DFT results

(2×1)-reconstructed Si(001) with all other surface sites left bare, band of the Si-Si stretch of SiH2 bonded to two Si (mixed with the motion of the slab's own bonds; the higher in wavenumber of 2 such; one mode per cell) at the reacting site before the step SiH2* → Si* + H2(g) (bridging the two atoms of one dimer (Si and Si)), 2.4 nm² cell | DFT (PBEsol) (remark: not checked against measurements; rough, from few k-points) | infrared intensity per cell, sum of the two in-plane polarizations 3.8 km/mol
SiO2(101) (α-cristobalite, 4.9 single silanols/nm²), band of the symmetric Si-O stretch of O bonded to C and Si (mixed with the skeletal bend at Si bonded to C and three O; the higher in wavenumber of 2 such; one mode per cell) at the reacting site after the step O-H* + SiPh(OMe)3 → O-SiPh(OMe)2* + MeOH, 1.6 nm² cell | DFT (PBEsol) (remark: not checked against measurements; the product may have lower forms) | out-of-plane IR intensity per cell 40 km/mol